Computed values

formula	space group	system	theory	remark	result
C15 SrPt$_2$	-	r2SCAN structure	HSE06 + Boltzmann transport with a constant relaxation time	the same calculation in r2SCAN missed its lab check on Hall coefficients for a constant mean free path; the mean Hall coefficient's sign depends on the scattering that is assumed	ordinary weak-field Hall coefficient at 295 K (negative if electron-like) 2.22 ×10⁻¹⁰ m³/C
clean Si(001)-(2×1) surface	-	band of the Si-H stretch of SiH bonded to three Si (one mode per cell) at the reacting site after the step NH3(g) → NH2* + H* (at the two atoms of one dimer (bare Si and bare Si)), 2.4 nm² cell	rev-vdW-DF2	the product may have lower forms	mean length of the stretching bonds 1.506 Å
model Cu native oxide (Cu$_2$O(100), [μ-OH] = 5.6 nm⁻²) vs. model SiOCH (methylated a-SiO$_2$, [Si-CH$_3$] = 2.8 nm⁻², [OH] = 1.4 nm⁻²)	-	initial uptake of bis(ethylcyclopentadienyl)ruthenium after the inhibitor aniline (100 Pa; a full layer wherever it stays), precursor at 10 Pa	transition-state theory on r²SCAN+rVV10 (no better than guessing on published processes)	this method missed its lab check on sticking probabilities; first steps on ideal surfaces, not a film's selectivity; one patch of a glass that a learned potential made; the slab may have a lower form; this approach missed its lab check on selectivity; uptake on SiOCH is rough; uptake on oxidised Cu is rough	log10 of the uptake rate on oxidised Cu over that on SiOCH (250 °C) -13.7; log10 of the uptake rate on oxidised Cu over that on SiOCH (350 °C) -12.1
the gas-phase dissociative ionization e⁻ + CrO2F2 → CrOF2⁺ + O + 2 e⁻	-	-	CCSD(T)//ωB97X-D3(BJ)	not checked against measurements; some of this molecule's thresholds have a large triples correction; spin-contaminated	thermochemical threshold energy at 0 K 15.68 eV
a-In–Ga–Zn–O with cation ratio In:Ga:Zn = 2:1:1	-	O atom (bonded to 2 In, 1 Ga and 1 Zn at 1.86 to 2.46 Å), defect-free, quenched sample 7	DFT (r2SCAN)	such values missed their lab check; a learned potential made the glass	quadrupole coupling C_Q of ¹⁷O -4.56 MHz; field-gradient asymmetry η 0.51
P21/c ZrO$_2$ co-doped with 6.25% Al and 3.12% Ge on the cation sublattice, charge-compensated by vacancies on 1.56% of O sites	-	stress-free, one quasi-random Zr29Al2GeO63 cell	DFT (r2SCAN)	not checked against measurements; the polar phase is strongly distorted	energy relative to the polar Pca21 phase -33.1 meV per formula unit
amorphous SiO2 with 4.1 OH per nm²	-	reaction O-H* + Ru(acac)3 → O-Ru(acac)2* + Hacac (Ru(acac)3 = tris(acetylacetonato)ruthenium) at a full inhibitor layer of (dimethylamino)trimethylsilane (bound by SiMe3(NMe2) + H* → SiC3H9* + C2H7N; 2.8 per nm²), less one molecule per cell,, 1.45 nm² cell, gas at 10 Pa	transition-state theory on r²SCAN+rVV10	not checked against measurements; crowded by its periodic images; from a constrained structure, not a true saddle; one patch of a glass that a learned potential made; the slab has a lower form; the top may be a constrained point on the way into the layer; with estimated vibrations	log10 of the net rate per site in s⁻¹, ignoring competing reactions (150 °C) -16.8; log10 of the net rate per site in s⁻¹, ignoring competing reactions (250 °C) -14.6; log10 of the net rate per site in s⁻¹, ignoring competing reactions (350 °C) -13.0
aqueous equilibrium [CrO3Cl]⁻ + Cl⁻ + H⁺ ⇌ [CrO2Cl2(OH)]⁻	-	-	r²SCAN-D4/SMD//B3LYP-D4 with 12 explicit outer waters	not checked against measurements, and ωB97M-V/SMD's mean absolute error on binding constants is 1.8 log units; a species often fell apart among outer waters	log10 of the equilibrium constant at 25 °C -13.5
lone Cu adatom on two epitaxial Mo monolayers strained to the in-plane lattice of the underlying Ta(110)	-	-	RPBE	the same calculation in r2SCAN+rVV10 missed its lab check on metal adatoms; the added element's arrangement is assumed	adsorption energy from the free atom (negative if bound) -2.862 eV
gaseous CHClBr2	-	name: dibromochloromethane	B2GP-PLYP-D3(BJ)//ωB97X-D3(BJ)	not checked against measurements	adiabatic ionization energy (the cation is rearranged) 10.11 eV; adiabatic electron affinity (the anion is in loosely held pieces) 1.27 eV; anion vertical detachment energy (the anion is in loosely held pieces) 3.79 eV
F-doped silicon oxide (SiOF) with 7 at.% F (amorphous Si$_{36}$F$_8$O$_{68}$ model)	-	one Ar atom, at one cell's lowest site, centred 3.35 Å from the nearest atom of the undisturbed glass, closest contact Ar to O 3.36 Å	r²SCAN+rVV10	not checked against measurements; the glass is a bond-switching model	solution energy (from the free gas, negative if bound) -0.26 eV; zero-point correction to the solution energy 0.01 eV
a-Al$_2$O$_3$ (7.2 F/nm²)	-	etch step *AlF2 + HF(g) → *AlF2-F + H (on 1 O) (HF splitting its H-F bond), at a site with one Al that starts bonded to F at 1.65, F at 1.72, O at 1.79 and O at 1.82 Å, 1.11 nm² cell	r²SCAN+rVV10	one patch of a glass that a learned potential made; one site of one small amorphous model; the surface is metastable, as it has a lower form	highest occupied level of the slab (before the step, relative to vacuum) -8.39 eV; lowest unoccupied level of the slab (before the step, relative to vacuum) -3.91 eV; change in the cell's outward dipole (at the transition state, from the surface before the step) 0.04 e Å
Ni–Tc pair (neutral atoms, isolated)	-	lowest electronic state found, spin-unrestricted	scalar-relativistic r²SCAN	-	expectation value of S² (1.3 Å apart) 3.85; expectation value of S² (1.4 Å apart) 3.77; expectation value of S² (1.5 Å apart) 3.76; expectation value of S² (1.6 Å apart) 8.78; expectation value of S² (1.8 Å apart) 8.81; expectation value of S² (2 Å apart) 8.84
the reaction NH3* → NH2* + H* on Rh(111) precovered with 2.0 CH2CHCH2 per nm²	-	1.01 nm² cell	harmonic transition-state theory on optB88-vdW//rev-vdW-DF2	the same calculation in rev-vdW-DF2 missed its lab check on clean surfaces' barriers	log10 of the forward rate constant in s⁻¹ (200 °C) 1.2; log10 of the forward rate constant in s⁻¹ (300 °C) 3.3; log10 of the forward rate constant in s⁻¹ (400 °C) 4.7; log10 of the backward rate constant in s⁻¹ (300 °C, per site at unit coverages) 3.7; log10 of the reaction probability per collision from the gas (300 °C, if the layer doesn't block it) -4.9
bare ruthenium(0001)	-	TiCl4 adsorbed on a full inhibitor layer of bis(dimethylamino)dimethylsilane (bound by SiMe2(NMe2)2 → SiC6H17N2* + ½ H2; 1.9 per nm²), less one molecule per cell,, 1.57 nm² cell	transition-state theory on optB88-vdW//r²SCAN+rVV10	not checked against measurements; with estimated vibrations	Arrhenius activation energy of molecular desorption (250 °C) 3.00 eV; log10 of the rate constant of molecular desorption in s⁻¹ (150 °C) -18.2; log10 of the rate constant of molecular desorption in s⁻¹ (250 °C) -11.3; log10 of the rate constant of molecular desorption in s⁻¹ (350 °C) -6.7
1L-GeSe in the SnS-type phase	-	at -2% biaxial strain, uniform polarization reversal at fixed lattice	HSE06 on r²SCAN+rVV10 geometries	not checked against measurements; not at this method's own saddle	switching barrier 316.22 meV per 4-atom cell
Al3Nb	I4/mmm	Co on Al's site, the 2b Al site, D022 structure	DFT (PBEsol)	-	local magnetic moment of the Co defect atom along the cell's 1.52 μB
antipolar Hf$_{0.5}$Zr$_{0.5}$O$_2$, orthorhombic, SG 61 (Pbca)	-	stress-free, one quasi-random Hf16Zr16O64 cell	DFT-LDA	-	shortest edge of the pseudocubic cell 4.968 Å; middle edge of the pseudocubic cell 5.016 Å; longest edge of the pseudocubic cell 5.194 Å
two-layer heterojunction with GaS above and polar α-In$_2$Se$_3$ below	-	2×2 on √3×√3 cells, rotated by 30°, the polar layer strained to fit, the polar layer's dipole away from GaS, which lies on its sixfold side	r²SCAN+rVV10	not checked against measurements	valence band edge of GaS relative to the vacuum below the polar layer -5.171 eV; conduction band offset (GaS's edge minus the polar layer's) 1.930 eV; conduction band edge of GaS relative to the vacuum below the polar layer -2.457 eV
vacancy on an N site in a TiN(001)/a-Al$_2$O$_3$/TiN(001) stack enriched by 5.2 O atoms per square nanometre	-	4.3 Å inside the electrode from interface 1, at a site bonded to 6 Ti, 8.6×10¹³ per cm²	LAK	one site in one model; only its sign was checked against measurements	shift of the electron barrier (positive if the effective work function rises) -0.02 eV
surface-bound CH$_4$ on silicon-terminated tetragonal WSi$_2$(112)	-	-	detailed balance with unit sticking on r²SCAN+rVV10//rev-vdW-DF2	the same calculation in rev-vdW-DF2 missed its lab check on binding energies	log10 of the desorption rate constant in s⁻¹ (200 °C) 11.2; log10 of the desorption rate constant in s⁻¹ (300 °C) 11.3; log10 of the desorption rate constant in s⁻¹ (400 °C) 11.3
the gas-phase ion-pair formation e⁻ + TaCl2(NMe2) → TaCl2⁻ + NMe2⁺ + e⁻	-	-	PBE0-D3(BJ)//ωB97X-D3(BJ)	not checked against measurements; a ground state's spin is unsure; the ion is taken intact, though it has a lower isomer	thermochemical threshold energy at 0 K 11.22 eV
a-SiOₓ (x = 1.5, Si$_{44}$O$_{66}$ model)	-	one H2 molecule	rev-vdW-DF2 on r²SCAN+rVV10 geometries	not checked against measurements; the glass is a bond-switching model	barrier to permeation (highest point of the easiest path through the glass, relative to the free gas, median over 5 cells) 0.36 eV; barrier to diffusion (highest point of the easiest path through the glass, relative to the lowest site, median over 5 cells) 0.50 eV
cubic BAs	-	B-site vacancy ($\mathrm{V_{B}}$), net spin 3 μB at charge 0 and 2 μB at charge -1	HISS	the spin is unsure; such values missed their lab check	relaxation energy (charge 0, from the geometry of charge -1) 0.16 eV; Huang Rhys factor (charge 0, from the geometry of charge -1) 6.4; effective phonon energy (charge 0, along the 0/-1 configuration coordinate) 25 meV; relaxation energy (charge -1, from the geometry of charge 0) 0.15 eV; Huang Rhys factor (charge -1, from the geometry of charge 0) 5.9; effective phonon energy (charge -1, along the 0/-1 configuration coordinate) 25 meV
Bi diffusion along the Σ9 (221)[1-10] symmetric tilt grain boundary in fcc Cu	-	-	DFT (r2SCAN)	this method missed its lab check	segregation energy from its most stable site in bulk Cu (negative if bound) -1.13 eV
clean GaAs(110) surface	-	Cl atom (bonded to Ga of the surface) of reacted HCl (split into Cl (on Ga) and H (on As)), coverage 0.74 per nm²	r²SCAN ΔSCF on r²SCAN+rVV10 geometries	its lab check passed, but had no case like this; other products may be lower	core-level Cl 2p3/2 binding energy (from the vacuum level of the adsorbate-free surface, calibrated to one measured line) 202.64 eV
aluminum at the coincidence-lattice interface of iridium (111) with the titanium-terminated (111) face of TiN	-	most stable site, one solute atom per 1.02 nm², matched at 16:13 surface cells, rotated by 13.9°, TiN strained by 0.8% and 0.8%	DFT (r2SCAN)	an idealized interface, with no sites tried inside the TiN	shortest Al-Ir distance from the solute 2.69 Å; Bader charge of the Al solute 2.27 e; Hirshfeld magnetic moment of the Al solute 0.00 μB; Voronoi volume of the Al solute 14.4 Å³
amorphous HfO2 with 6.7 OH per nm²	-	(cyclopentadienyl)tris(dimethylamido)hafnium adsorbed on a full inhibitor layer of aniline (bound by aniline + OH* → C6H6N* + H2O; 4.2 per nm²), 1.19 nm² cell, gas at 10 Pa	transition-state theory on HSE06-D3(BJ)//r²SCAN+rVV10	not checked against measurements; one patch of a glass that a learned potential made; with estimated vibrations	log10 of the equilibrium fractional coverage by the intact molecule, ignoring reactions (250 °C) -8.5
diffusion of the Al self-interstitial along the Σ5 (310)[001] symmetric tilt grain boundary in L12 Al3Sc	-	-	RPBE	not checked against measurements; may depend on the cell's width	migration barrier (along [1-30]) 1.65 eV; migration barrier in the easiest direction minus the bulk's -0.03 eV; migration barrier in the easiest direction minus the bulk's, plus the segregation energy -2.16 eV
4H-SiC	P63mc	vacancy of C next to a vacancy of C, 4H polytype, charge -1, spin 1/2, on the quasi-cubic site of C and the quasi-cubic site of C, about C1 symmetry, nucleus: C with 4 Si at 1.88 to 1.90 Å, 1.88 Å from the atom with the most spin	r²SCAN on HSE06 geometries	in a test radical the isotropic part was over 25% off the all-electron value	isotropic ¹³C hyperfine coupling a 21.7 MHz; axial ¹³C hyperfine coupling b (A∥ = a + 2b) 3.56 MHz
clean TiN(100) surface	-	surface Ti atom (bonded to 5 N, and to F of the adsorbate; 0.1 Å above the adsorbate-free surface's top heavy atom; one of 4 alike) beside reacted SF6 (split into F2S (with no bond to the surface) and 4 × F (on Ti)), coverage 0.86 per nm²	PBEsol ΔSCF on r²SCAN+rVV10 geometries	its lab check passed, but had no case like this; other products may be lower	core-level Ti 2p3/2 binding-energy shift (relative to the substrate's own line) 0.81 eV
interstitial H in amorphous In-Zn oxide (In:Zn = 5:1)	-	charge -1, as a hydroxyl whose O is bonded to Zn at 2.01 Å, In at 2.08 Å, Zn at 2.30 Å, with the next O 1.56 Å from H	DFT (r2SCAN)	a learned potential made the glass; this method's wavenumbers just missed their lab check	harmonic O-H stretch wavenumber 2926 cm-1; O-H bond length 1.000 Å; Bader charge of H 0.62 e